formation of Mo(HI)NI* from Mo(NH)I2* on the Mo/N-terminated (001) surface of β-Mo2N | rev-vdW-DF2 (remark: this method missed its lab check; the program warned about an electronic state; only an estimate, as no saddle converged; a reactant or product has no intact minimum) | E_TS − E_IS, with the adsorbed reactant as initial state 2.47 eV
unmodified (001) face of monoclinic-phase HfO2, etch step HF(g) → F (on 2 Hf) + H (on 1 O) (HF splitting its H-F bond, starting over Hf and O), simulation cell with a 1.06 nm² cross-section parallel to the surface | rev-vdW-DF2//r2SCAN+rVV10 (remark: not checked against measurements; the surface is metastable, as it has a lower form) | energy of the product relative to the separated reactants -1.61 eV